[r2SCAN with a full core hole] low-density amorphous InGaZnO4 (5.53 g/cm³), O atom (of a hydroxyl; neighbours In at 2.10 Å (which has 5 O), In at 2.10 Å (6 O); H at 0.990 Å; 0.99 Å from the defect) at interstitial H (charge +1; as a hydroxyl; nearest metals Ga at 2.5 Å, In at 2.7 Å, In at 2.7 Å, In at 2.8 Å and Zn at 3.1 Å), smeared by 1 eV, energy axis anchored to the peak position measured for ZnO (remark: such values missed their lab check; a learned potential made the glass): onset of the O K-edge absorption (where the cross-section reaches 0.25 Mb) = 533.06 eV, centroid of the O K-edge absorption (over 528 to 548 eV) = 539.49 eV, peak energy of the O K-edge absorption (1st of 2 peaks) = 534.3 eV, peak energy of the O K-edge absorption (2nd of 2 peaks) = 539.1 eV